Relaxed structures from a DFT study of the ligand transfer F* + SnCl4 → Cl* + SnFCl3, which hands Cl to a top Zr atom (originally bonded to 6 F) on β-ZrF4(100)

They can include metastable forms and reference structures, such as a clean host or a free molecule. Learned potentials proposed many of the starting structures, and made any amorphous part.

A slab (Cl4F128SnZr32), relaxed in r2SCAN+rVV10 with the first 54 atoms held:
165
Lattice="12.5928 0 0 3.1541 12.1914 0 0 0 32.5" pbc="T T F"
F 8.293 0.229 6.013
F 3.203 1.425 6
F 3.574 6.325 6.014
F 11.076 7.521 6
F 10.513 4.226 6.604
F 6.764 6.041 6.618
F 5.794 10.322 6.604
F 14.638 12.137 6.618
F 1.495 4.386 6.896
F 9.369 10.482 6.896
F 5.878 0.895 7.079
F 13.751 6.991 7.079
F 4.005 3.724 7.285
F 11.879 9.819 7.285
Zr 4.113 1.719 7.613
Zr 2.83 5.574 7.57
Zr 11.987 7.815 7.613
Zr 10.704 11.67 7.57
F 10.845 2.102 8.087
F 6.126 8.197 8.088
F 8.74 5.354 8.188
F 4.021 11.45 8.188
F 11.486 5.972 8.32
F 6.767 12.068 8.32
F 4.787 5.819 8.4
F 12.66 11.915 8.4
Zr 11.532 0.152 8.48
Zr 10.416 4.125 8.471
Zr 6.812 6.248 8.48
Zr 5.697 10.221 8.471
F 7.436 0.999 9.049
F 2.662 2.151 9
F 2.717 7.094 9.049
F 10.536 8.247 9.001
F 0.376 1.393 9.327
F 5.309 2.244 9.284
F 8.855 3.015 9.265
F 12.305 3.808 9.312
F 6.688 4.335 9.289
F 8.249 7.488 9.327
F 13.182 8.34 9.285
F 4.135 9.111 9.265
F 7.586 9.904 9.312
F 14.561 10.431 9.289
F 2.225 4.56 9.396
F 10.1 10.656 9.396
F 10.72 0.757 10.428
Zr 7.088 2.545 10.386
Zr 1.327 2.974 10.4
F 10.132 5.055 10.414
F 6.001 6.853 10.428
Zr 2.369 8.641 10.386
Zr 9.201 9.069 10.4
F 5.413 11.15 10.414
F 1.832 1.196 11.447
F 14.086 7.048 11.438
F 9.702 7.286 11.448
F 6.211 0.961 11.457
F 8.642 1.646 11.491
F 3.096 3.345 11.494
F 8.028 4.054 11.461
F 13.399 4.642 11.544
F 3.922 7.739 11.486
F 10.963 9.428 11.497
F 3.31 10.152 11.46
F 8.663 10.743 11.533
F 12.28 2.463 11.565
F 5.622 3.476 11.556
F 7.56 8.557 11.561
F 13.5 9.573 11.558
Zr 9.381 5.389 12.344
Zr 4.66 11.488 12.345
F 12.209 0.099 12.362
Zr 10.608 1.464 12.366
F 10.289 3.486 12.395
F 7.495 6.194 12.366
Zr 5.887 7.564 12.367
F 5.572 9.588 12.39
F 12.962 11.782 12.746
F 5.099 5.684 12.757
F 11.39 5.684 12.77
F 6.665 11.784 12.774
F 2.696 5.189 13.14
F 12.478 7.884 13.14
F 10.557 11.259 13.109
F 4.616 1.789 13.18
Zr 4.302 3.818 13.172
Zr 13.405 5.996 13.156
Zr 12.174 9.913 13.175
Zr 8.675 12.072 13.161
F 1.498 0.664 13.96
F 6.914 1.217 14.003
F 9.291 1.779 13.98
F 2.653 2.855 14.025
F 13.074 4.061 14.036
F 8.613 4.327 14.025
F 9.385 6.748 13.963
F 2.179 7.371 13.972
F 4.574 7.891 13.97
F 8.376 10.126 14.027
F 3.892 10.436 14.02
F 11.803 1.862 14.086
F 6.238 3.632 14.062
F 7.086 7.964 14.074
F 10.556 8.925 14.074
F 14.08 9.754 14.087
F 4.851 0.157 15.099
Zr 0.978 2.33 15.133
Zr 7.81 2.705 15.114
F 4.19 4.602 15.11
F 12.737 6.302 15.099
Zr 8.85 8.395 15.14
Zr 3.105 8.831 15.135
F 12.017 10.738 15.098
F 9.63 3.195 16.066
F 4.88 9.261 16.109
F 2.634 1.491 16.192
F 6.052 2.196 16.192
F 1.892 3.924 16.234
F 8.056 6.754 16.192
F 3.515 7.029 16.188
F 10.468 7.522 16.247
F 13.944 8.316 16.234
F 0.272 0.684 16.251
F 8.281 0.972 16.27
F 9.754 9.968 16.259
F 12.181 3.057 16.465
F 7.416 4.198 16.538
F 7.444 9.148 16.472
F 15.267 10.352 16.508
Zr 4.491 1.111 17.049
Zr 12.377 7.221 17.045
Zr 3.353 5.137 17.053
F 11.505 5.337 17.144
Zr 11.213 11.218 17.054
F 5.414 5.695 17.22
F 6.69 11.477 17.193
F 13.275 11.589 17.24
F 4.104 3.201 17.345
F 11.944 9.264 17.347
F 14.099 6.07 17.435
F 9.366 12.139 17.377
Zr 10.619 3.575 17.861
Zr 7.329 5.733 17.915
Zr 15.196 11.895 17.909
Zr 5.993 9.565 17.957
F 11.09 1.525 18.113
F 9.304 5.327 18.184
F 4.43 10.99 18.211
F 7.067 7.643 18.464
F 9.008 2.903 18.642
F 4.602 8.404 18.574
F 4.432 1.146 18.922
F 3.457 5.19 18.925
F 12.176 7.184 18.914
F 11.282 11.285 18.927
Cl 1.229 1.533 19.147
F 11.799 3.779 19.41
F 6.873 4.92 19.54
F 6.846 10.126 19.539
F 14.727 11.316 19.634
Sn 12.95 2.503 21.175
Cl 10.757 1.959 21.55
Cl 13.777 4.606 21.492
Cl 1.53 1.175 22.65

A slab (Cl4F128SnZr32), relaxed in r2SCAN+rVV10 with the first 54 atoms held:
165
Lattice="12.5928 0 0 3.1541 12.1914 0 0 0 32.5" pbc="T T F"
F 8.293 0.229 6.013
F 3.203 1.425 6
F 3.574 6.325 6.014
F 11.076 7.521 6
F 10.513 4.226 6.604
F 6.764 6.041 6.618
F 5.794 10.322 6.604
F 14.638 12.137 6.618
F 1.495 4.386 6.896
F 9.369 10.482 6.896
F 5.878 0.895 7.079
F 13.751 6.991 7.079
F 4.005 3.724 7.285
F 11.879 9.819 7.285
Zr 4.113 1.719 7.613
Zr 2.83 5.574 7.57
Zr 11.987 7.815 7.613
Zr 10.704 11.67 7.57
F 10.845 2.102 8.087
F 6.126 8.197 8.088
F 8.74 5.354 8.188
F 4.021 11.45 8.188
F 11.486 5.972 8.32
F 6.767 12.068 8.32
F 4.787 5.819 8.4
F 12.66 11.915 8.4
Zr 11.532 0.152 8.48
Zr 10.416 4.125 8.471
Zr 6.812 6.248 8.48
Zr 5.697 10.221 8.471
F 7.436 0.999 9.049
F 2.662 2.151 9
F 2.717 7.094 9.049
F 10.536 8.247 9.001
F 0.376 1.393 9.327
F 5.309 2.244 9.284
F 8.855 3.015 9.265
F 12.305 3.808 9.312
F 6.688 4.335 9.289
F 8.249 7.488 9.327
F 13.182 8.34 9.285
F 4.135 9.111 9.265
F 7.586 9.904 9.312
F 14.561 10.431 9.289
F 2.225 4.56 9.396
F 10.1 10.656 9.396
F 10.72 0.757 10.428
Zr 7.088 2.545 10.386
Zr 1.327 2.974 10.4
F 10.132 5.055 10.414
F 6.001 6.853 10.428
Zr 2.369 8.641 10.386
Zr 9.201 9.069 10.4
F 5.413 11.15 10.414
F 6.207 0.954 11.44
F 1.828 1.193 11.447
F 14.079 7.053 11.445
F 8.64 1.644 11.491
F 3.094 3.333 11.494
F 8.031 4.055 11.461
F 13.387 4.644 11.537
F 9.706 7.29 11.452
F 3.921 7.74 11.49
F 10.971 9.44 11.488
F 3.311 10.152 11.457
F 8.673 10.741 11.535
F 12.277 2.462 11.561
F 5.627 3.475 11.561
F 7.563 8.556 11.568
F 13.499 9.57 11.559
Zr 9.381 5.392 12.347
Zr 4.661 11.486 12.343
F 12.211 0.099 12.363
Zr 10.606 1.466 12.366
F 10.289 3.49 12.395
F 7.493 6.193 12.36
Zr 5.889 7.56 12.367
F 5.573 9.583 12.393
F 5.092 5.685 12.748
F 12.964 11.781 12.748
F 11.387 5.688 12.777
F 6.667 11.786 12.769
F 2.688 5.17 13.113
F 10.561 11.276 13.13
F 4.608 1.786 13.161
Zr 4.3 3.816 13.173
Zr 13.402 5.986 13.158
F 12.484 7.885 13.173
Zr 12.174 9.913 13.173
Zr 8.681 12.082 13.155
F 1.504 0.657 13.963
F 6.907 1.265 13.962
F 9.299 1.787 13.983
F 13.09 4.038 14.03
F 8.609 4.332 14.024
F 9.368 6.749 13.973
F 2.199 7.34 13.973
F 4.582 7.883 13.978
F 10.519 8.944 14.015
F 8.338 10.135 14.015
F 3.889 10.432 14.013
F 11.803 1.866 14.077
F 2.672 2.837 14.061
F 6.212 3.654 14.089
F 7.082 7.937 14.094
F 14.097 9.739 14.073
F 4.878 0.174 15.103
Zr 0.972 2.307 15.137
Zr 7.821 2.719 15.125
F 4.15 4.637 15.093
F 12.746 6.266 15.098
Zr 8.845 8.421 15.133
Zr 3.105 8.815 15.121
F 12.045 10.721 15.102
F 9.586 3.18 16.123
F 4.883 9.315 16.086
F 0.203 0.676 16.219
F 8.223 0.935 16.205
F 2.606 1.437 16.23
F 6.063 2.193 16.213
F 3.544 7.052 16.227
F 10.519 7.602 16.184
F 13.947 8.284 16.196
F 9.754 10.047 16.183
F 1.879 3.872 16.259
F 8.155 6.783 16.29
F 12.154 3.061 16.47
F 7.381 4.22 16.535
F 7.442 9.139 16.474
F 15.241 10.323 16.516
Zr 4.494 1.113 17.045
Zr 3.338 5.127 17.039
Zr 12.379 7.222 17.041
Zr 11.21 11.225 17.048
F 11.43 5.391 17.166
F 5.401 5.61 17.192
F 6.769 11.434 17.172
F 13.256 11.804 17.215
F 4.099 3.19 17.317
F 12.013 9.315 17.305
F 14.089 6.037 17.383
F 9.372 12.156 17.468
Zr 7.3 5.747 17.908
Zr 5.938 9.633 17.94
Zr 15.175 11.834 17.907
Zr 10.709 3.528 17.954
F 9.206 5.099 18.24
F 4.519 11.323 18.2
F 6.663 7.625 18.347
F 11.674 1.558 18.437
F 9.237 2.507 18.623
F 4.335 8.788 18.559
F 4.268 1.145 18.909
F 3.454 5.197 18.909
F 12.343 7.246 18.915
F 11.336 11.253 18.935
Cl 9.463 8.588 18.991
F 11.614 4.05 19.52
F 14.686 11.032 19.531
F 6.843 5.043 19.585
F 6.75 10.083 19.592
Sn 9.687 9.575 21.107
Cl 9.062 11.767 21.145
Cl 11.872 9.312 21.718
Cl 8.311 8.317 22.442

A slab (Cl4F128SnZr32), relaxed in r2SCAN+rVV10 with the first 54 atoms held:
165
Lattice="12.5928 0 0 3.1541 12.1914 0 0 0 32.5" pbc="T T F"
F 8.293 0.229 6.013
F 3.203 1.425 6
F 3.574 6.325 6.014
F 11.076 7.521 6
F 10.513 4.226 6.604
F 6.764 6.041 6.618
F 5.794 10.322 6.604
F 14.638 12.137 6.618
F 1.495 4.386 6.896
F 9.369 10.482 6.896
F 5.878 0.895 7.079
F 13.751 6.991 7.079
F 4.005 3.724 7.285
F 11.879 9.819 7.285
Zr 4.113 1.719 7.613
Zr 2.83 5.574 7.57
Zr 11.987 7.815 7.613
Zr 10.704 11.67 7.57
F 10.845 2.102 8.087
F 6.126 8.197 8.088
F 8.74 5.354 8.188
F 4.021 11.45 8.188
F 11.486 5.972 8.32
F 6.767 12.068 8.32
F 4.787 5.819 8.4
F 12.66 11.915 8.4
Zr 11.532 0.152 8.48
Zr 10.416 4.125 8.471
Zr 6.812 6.248 8.48
Zr 5.697 10.221 8.471
F 7.436 0.999 9.049
F 2.662 2.151 9
F 2.717 7.094 9.049
F 10.536 8.247 9.001
F 0.376 1.393 9.327
F 5.309 2.244 9.284
F 8.855 3.015 9.265
F 12.305 3.808 9.312
F 6.688 4.335 9.289
F 8.249 7.488 9.327
F 13.182 8.34 9.285
F 4.135 9.111 9.265
F 7.586 9.904 9.312
F 14.561 10.431 9.289
F 2.225 4.56 9.396
F 10.1 10.656 9.396
F 10.72 0.757 10.428
Zr 7.088 2.545 10.386
Zr 1.327 2.974 10.4
F 10.132 5.055 10.414
F 6.001 6.853 10.428
Zr 2.369 8.641 10.386
Zr 9.201 9.069 10.4
F 5.413 11.15 10.414
F 1.832 1.195 11.446
F 14.086 7.047 11.437
F 9.702 7.286 11.448
F 6.211 0.962 11.458
F 8.642 1.645 11.49
F 3.096 3.345 11.494
F 8.028 4.054 11.461
F 13.398 4.643 11.543
F 3.922 7.739 11.486
F 10.963 9.43 11.496
F 3.31 10.151 11.459
F 8.664 10.743 11.534
F 12.279 2.463 11.564
F 5.623 3.477 11.557
F 7.56 8.557 11.562
F 13.499 9.573 11.558
Zr 9.381 5.388 12.344
Zr 4.66 11.488 12.344
F 12.209 0.098 12.362
Zr 10.608 1.463 12.366
F 10.288 3.485 12.395
F 7.494 6.194 12.365
Zr 5.886 7.563 12.367
F 5.572 9.588 12.389
F 12.961 11.782 12.747
F 5.1 5.684 12.758
F 11.389 5.683 12.771
F 6.665 11.785 12.773
F 2.697 5.189 13.137
F 12.477 7.883 13.138
F 10.558 11.26 13.114
F 4.617 1.789 13.181
Zr 4.303 3.818 13.173
Zr 13.405 5.996 13.153
Zr 12.174 9.912 13.175
Zr 8.675 12.072 13.162
F 1.498 0.665 13.959
F 6.914 1.217 14.004
F 9.292 1.777 13.981
F 2.653 2.856 14.023
F 13.075 4.061 14.035
F 8.614 4.326 14.028
F 9.382 6.747 13.963
F 2.179 7.371 13.97
F 4.572 7.892 13.97
F 8.374 10.126 14.027
F 3.891 10.436 14.018
F 11.804 1.863 14.084
F 6.238 3.632 14.066
F 7.083 7.964 14.074
F 10.553 8.925 14.07
F 14.081 9.754 14.085
F 4.85 0.157 15.101
Zr 0.98 2.331 15.132
Zr 7.812 2.703 15.118
F 4.188 4.604 15.11
F 12.735 6.303 15.095
Zr 8.846 8.395 15.138
Zr 3.103 8.831 15.135
F 12.02 10.731 15.103
F 9.63 3.19 16.071
F 4.878 9.265 16.107
F 0.272 0.681 16.248
F 2.637 1.488 16.188
F 6.055 2.194 16.196
F 1.893 3.924 16.233
F 8.052 6.755 16.192
F 3.513 7.03 16.189
F 10.463 7.522 16.241
F 13.939 8.314 16.23
F 8.284 0.965 16.271
F 9.753 9.966 16.258
F 12.182 3.055 16.464
F 7.418 4.195 16.545
F 7.44 9.152 16.468
F 15.262 10.352 16.509
Zr 12.372 7.216 17.038
Zr 4.493 1.111 17.051
Zr 3.351 5.138 17.053
F 11.496 5.332 17.123
Zr 11.212 11.211 17.057
F 5.414 5.693 17.22
F 6.692 11.477 17.209
F 4.104 3.201 17.344
F 13.273 11.577 17.267
F 14.095 6.07 17.43
F 11.942 9.257 17.35
F 9.365 12.137 17.374
Zr 10.624 3.577 17.865
Zr 7.329 5.735 17.916
Zr 15.199 11.899 17.908
Zr 5.991 9.562 17.957
F 11.089 1.527 18.108
F 9.304 5.33 18.187
F 4.427 10.983 18.213
F 7.072 7.648 18.457
F 4.6 8.392 18.561
F 9.014 2.909 18.655
F 4.449 1.152 18.925
F 3.448 5.186 18.926
F 12.151 7.161 18.904
F 11.264 11.265 18.93
Cl 1.25 1.559 19.091
F 11.816 3.783 19.402
F 6.861 4.959 19.557
F 6.826 10.107 19.555
F 14.767 11.383 19.662
Sn 13.002 2.47 21.157
Cl 1.221 4.572 21.517
Cl 10.81 1.956 21.562
Cl 1.604 1.094 22.567

A slab (ClF127Zr32), relaxed in r2SCAN+rVV10 with the first 54 atoms held:
160
Lattice="12.5928 0 0 3.1541 12.1914 0 0 0 32.5" pbc="T T F"
F 8.293 0.229 6.013
F 3.203 1.425 6
F 3.574 6.325 6.014
F 11.076 7.521 6
F 10.513 4.226 6.604
F 6.764 6.041 6.618
F 5.794 10.322 6.604
F 14.638 12.137 6.618
F 1.495 4.386 6.896
F 9.369 10.482 6.896
F 5.878 0.895 7.079
F 13.751 6.991 7.079
F 4.005 3.724 7.285
F 11.879 9.819 7.285
Zr 4.113 1.719 7.613
Zr 2.83 5.574 7.57
Zr 11.987 7.815 7.613
Zr 10.704 11.67 7.57
F 10.845 2.102 8.087
F 6.126 8.197 8.088
F 8.74 5.354 8.188
F 4.021 11.45 8.188
F 11.486 5.972 8.32
F 6.767 12.068 8.32
F 4.787 5.819 8.4
F 12.66 11.915 8.4
Zr 11.532 0.152 8.48
Zr 10.416 4.125 8.471
Zr 6.812 6.248 8.48
Zr 5.697 10.221 8.471
F 7.436 0.999 9.049
F 2.662 2.151 9
F 2.717 7.094 9.049
F 10.536 8.247 9.001
F 0.376 1.393 9.327
F 5.309 2.244 9.284
F 8.855 3.015 9.265
F 12.305 3.808 9.312
F 6.688 4.335 9.289
F 8.249 7.488 9.327
F 13.182 8.34 9.285
F 4.135 9.111 9.265
F 7.586 9.904 9.312
F 14.561 10.431 9.289
F 2.225 4.56 9.396
F 10.1 10.656 9.396
F 10.72 0.757 10.428
Zr 7.088 2.545 10.386
Zr 1.327 2.974 10.4
F 10.132 5.055 10.414
F 6.001 6.853 10.428
Zr 2.369 8.641 10.386
Zr 9.201 9.069 10.4
F 5.413 11.15 10.414
F 6.208 0.953 11.436
F 1.831 1.192 11.448
F 14.081 7.049 11.439
F 9.705 7.288 11.447
F 8.64 1.645 11.491
F 3.089 3.339 11.501
F 8.029 4.055 11.46
F 13.39 4.644 11.538
F 3.921 7.741 11.491
F 10.964 9.436 11.499
F 3.31 10.151 11.46
F 8.671 10.739 11.537
F 12.281 2.461 11.564
F 5.623 3.476 11.557
F 7.561 8.556 11.564
F 13.497 9.572 11.556
Zr 9.381 5.391 12.343
Zr 4.662 11.486 12.344
F 12.212 0.098 12.365
Zr 10.607 1.465 12.367
F 10.291 3.488 12.389
F 7.493 6.193 12.365
Zr 5.887 7.56 12.367
F 5.571 9.583 12.39
F 5.088 5.687 12.747
F 12.963 11.783 12.748
F 11.388 5.683 12.774
F 6.668 11.78 12.773
F 2.687 5.173 13.132
F 10.562 11.271 13.131
F 4.606 1.789 13.152
Zr 4.302 3.818 13.178
Zr 13.402 5.987 13.155
F 12.48 7.884 13.157
Zr 12.176 9.914 13.176
Zr 8.683 12.084 13.153
F 1.507 0.66 13.966
F 6.912 1.265 13.953
F 9.304 1.792 13.983
F 13.086 4.036 14.031
F 8.616 4.338 14.022
F 9.382 6.757 13.963
F 2.192 7.356 13.959
F 4.583 7.886 13.984
F 8.364 10.136 14.03
F 3.897 10.432 14.022
F 11.805 1.857 14.083
F 2.675 2.841 14.069
F 6.22 3.657 14.072
F 7.086 7.953 14.082
F 10.545 8.94 14.06
F 14.095 9.75 14.07
F 4.87 0.184 15.089
Zr 0.973 2.308 15.138
Zr 7.818 2.724 15.12
F 4.166 4.633 15.107
F 12.743 6.273 15.094
Zr 8.848 8.407 15.134
Zr 3.098 8.818 15.122
F 12.042 10.725 15.105
F 9.577 3.195 16.127
F 4.859 9.287 16.125
F 0.223 0.658 16.238
F 8.221 0.951 16.205
F 2.598 1.471 16.241
F 6.049 2.2 16.19
F 8.112 6.759 16.236
F 3.5 7.047 16.211
F 10.48 7.572 16.231
F 13.921 8.293 16.191
F 1.87 3.903 16.257
F 9.745 10.002 16.254
F 12.155 3.037 16.469
F 7.354 4.224 16.517
F 7.437 9.129 16.469
F 15.227 10.319 16.518
Zr 4.49 1.118 17.039
Zr 3.335 5.137 17.05
Zr 12.362 7.214 17.041
Zr 11.212 11.234 17.047
F 11.439 5.36 17.127
F 6.735 11.452 17.116
F 5.391 5.714 17.202
F 13.27 11.818 17.19
F 4.106 3.208 17.33
F 11.98 9.306 17.332
F 14.077 6.06 17.434
F 9.361 12.159 17.428
Zr 7.302 5.734 17.907
Zr 5.995 9.625 17.947
Zr 15.172 11.824 17.913
Zr 10.714 3.523 17.951
F 9.214 5.12 18.237
F 4.504 11.236 18.201
F 11.676 1.548 18.436
F 6.95 7.649 18.441
F 9.235 2.521 18.628
F 4.513 8.634 18.63
F 4.279 1.122 18.902
F 3.457 5.204 18.918
F 12.153 7.223 18.905
F 11.325 11.304 18.915
F 11.633 4.046 19.508
F 6.787 4.927 19.52
F 6.906 10.157 19.506
Cl 14.542 10.807 19.903

A slab (Cl4F128SnZr32), relaxed in r2SCAN+rVV10 with the first 54 atoms held:
165
Lattice="12.5928 0 0 3.1541 12.1914 0 0 0 32.5" pbc="T T F"
F 8.293 0.229 6.013
F 3.203 1.425 6
F 3.574 6.325 6.014
F 11.076 7.521 6
F 10.513 4.226 6.604
F 6.764 6.041 6.618
F 5.794 10.322 6.604
F 14.638 12.137 6.618
F 1.495 4.386 6.896
F 9.369 10.482 6.896
F 5.878 0.895 7.079
F 13.751 6.991 7.079
F 4.005 3.724 7.285
F 11.879 9.819 7.285
Zr 4.113 1.719 7.613
Zr 2.83 5.574 7.57
Zr 11.987 7.815 7.613
Zr 10.704 11.67 7.57
F 10.845 2.102 8.087
F 6.126 8.197 8.088
F 8.74 5.354 8.188
F 4.021 11.45 8.188
F 11.486 5.972 8.32
F 6.767 12.068 8.32
F 4.787 5.819 8.4
F 12.66 11.915 8.4
Zr 11.532 0.152 8.48
Zr 10.416 4.125 8.471
Zr 6.812 6.248 8.48
Zr 5.697 10.221 8.471
F 7.436 0.999 9.049
F 2.662 2.151 9
F 2.717 7.094 9.049
F 10.536 8.247 9.001
F 0.376 1.393 9.327
F 5.309 2.244 9.284
F 8.855 3.015 9.265
F 12.305 3.808 9.312
F 6.688 4.335 9.289
F 8.249 7.488 9.327
F 13.182 8.34 9.285
F 4.135 9.111 9.265
F 7.586 9.904 9.312
F 14.561 10.431 9.289
F 2.225 4.56 9.396
F 10.1 10.656 9.396
F 10.72 0.757 10.428
Zr 7.088 2.545 10.386
Zr 1.327 2.974 10.4
F 10.132 5.055 10.414
F 6.001 6.853 10.428
Zr 2.369 8.641 10.386
Zr 9.201 9.069 10.4
F 5.413 11.15 10.414
F 6.203 0.949 11.423
F 14.07 7.049 11.434
F 1.831 1.192 11.457
F 8.637 1.638 11.487
F 3.093 3.351 11.491
F 8.034 4.05 11.458
F 13.392 4.641 11.542
F 9.712 7.288 11.45
F 3.914 7.734 11.505
F 10.964 9.446 11.494
F 13.491 9.57 11.548
F 3.308 10.144 11.473
F 8.666 10.739 11.535
F 12.282 2.456 11.564
F 5.628 3.48 11.559
F 7.571 8.547 11.566
Zr 9.382 5.391 12.343
F 12.21 0.086 12.371
Zr 10.604 1.464 12.361
F 10.292 3.488 12.385
F 7.489 6.185 12.354
Zr 5.887 7.556 12.37
F 5.579 9.573 12.357
Zr 4.662 11.478 12.35
F 5.083 5.689 12.767
F 11.386 5.685 12.786
F 6.663 11.776 12.787
F 12.963 11.783 12.751
F 4.597 1.789 13.134
F 2.685 5.181 13.146
F 10.567 11.284 13.136
Zr 8.687 12.09 13.137
Zr 4.294 3.814 13.175
Zr 13.401 5.996 13.156
F 12.466 7.886 13.166
Zr 12.179 9.916 13.177
F 6.911 1.282 13.933
F 2.195 7.389 13.927
F 1.478 0.642 13.976
F 9.299 1.789 13.971
F 2.64 2.831 14.028
F 13.069 4.05 14.027
F 8.608 4.334 14.013
F 9.371 6.748 13.97
F 4.617 7.9 14.028
F 10.514 8.956 14.017
F 14.105 9.746 14.042
F 8.356 10.162 14.037
F 11.792 1.86 14.073
F 6.212 3.654 14.077
F 7.103 7.946 14.066
F 3.986 10.385 14.052
F 4.897 0.227 15.071
Zr 0.95 2.317 15.121
Zr 7.82 2.719 15.114
F 4.146 4.566 15.115
F 12.804 6.294 15.11
Zr 8.854 8.421 15.123
Zr 3.087 8.807 15.139
F 12.038 10.677 15.126
F 9.572 3.189 16.098
F 3.425 6.935 16.149
F 8.251 0.917 16.189
F 2.596 1.447 16.203
F 6.101 2.207 16.218
F 1.851 3.874 16.249
F 10.526 7.591 16.169
F 12.772 0.711 16.256
F 8.144 6.814 16.293
F 13.956 8.331 16.26
F 9.72 9.993 16.278
F 15.243 10.48 16.279
F 12.14 3.082 16.437
F 4.72 9.036 16.446
F 7.367 9.129 16.388
F 7.361 4.267 16.501
Zr 4.501 1.128 17.004
F 6.819 11.423 16.991
Zr 3.291 5.084 17.053
F 11.41 5.379 17.089
Zr 12.366 7.219 17.067
Zr 11.203 11.22 17.078
F 5.329 5.628 17.247
F 4.117 3.158 17.285
F 13.253 11.732 17.31
F 11.956 9.29 17.373
F 9.367 12.182 17.433
F 14.047 6.032 17.473
F 4.593 11.283 17.843
Zr 10.663 3.567 17.927
Zr 7.263 5.766 17.89
Zr 15.208 11.841 17.878
Zr 6.079 9.749 17.953
F 9.195 5.222 18.213
F 11.43 1.552 18.281
F 6.636 7.667 18.332
F 9.108 2.69 18.622
F 4.152 1.034 18.848
F 14.8 10.045 18.763
F 3.368 4.941 18.919
F 12.059 7.186 18.913
F 11.274 11.291 18.947
F 7.447 10.097 19.196
F 4.737 9.334 19.392
F 11.661 4.015 19.459
F 6.846 5.091 19.585
Cl 2.621 7.371 20.228
Cl 3.332 12.118 20.296
Sn 2.922 9.591 20.78
Cl 13.435 10.161 21.621
Cl 4.465 9.646 22.492
